Calculated properties

- fluorinated m-HfO₂(-111), F areal density 18.3 × 10¹⁴ cm⁻², reaction Hf* + 4 F* + 4 Hacac(g) → Hf vacancy + Hf(acac)4(g) + 4 HF(g) at a top Hf atom (originally bonded to 6 F; already out on the surface, 6.3 Å from its lattice site), on a reconstructed surface, cell area 1.31 nm²: rev-vdW-DF2//r2SCAN+rVV10 (remark: r2SCAN+rVV10 missed its lab check on which materials etch; the surface has many rebuilt forms, and lower ones may exist; the surface is metastable, as it has a lower form) energy change of the overall reaction per etched atom 2.37 eV
- NiF₂ in its bulk form in P42/mnm, etch reaction NiF2(s) + pyridine(g) → NiF2(py)(g) (py = pyridine): RPBE//r2SCAN+rVV10 (remark: only r2SCAN+rVV10 has a lab check's verdict) energy change of the overall reaction per etched atom 0.58 eV
- GaF₃(01-12) with a single GaF₃ unit added, reaction Ga* + 3 F* + Ga(NMe2)3(g) → GaF2(NMe2)(g) + GaF(NMe2)2(g) at the added Ga atom (originally bonded to 6 F), surface unit cell of 2.01 nm²: rev-vdW-DF2//r2SCAN+rVV10 (remark: r2SCAN+rVV10 missed its lab check on which materials etch) energy change of the overall reaction per etched atom 1.65 eV
- 6-fold site of α-AlF₃(01-12), reaction Al* + 3 F* + 3 Zn(C2H5)2(g) → Al vacancy + Al(C2H5)3(g) + 3 ZnF(C2H5)(g) at a top Al atom (originally bonded to 6 F), surface unit cell of 1.92 nm²: RPBE//r2SCAN+rVV10 (remark: r2SCAN+rVV10 missed its lab check on which materials etch) energy change of the overall reaction per etched atom 5.47 eV